Q: What does HSE give for MgCdS2 [I-42d]?
A: The calculated band gap Eg is 3.22 eV.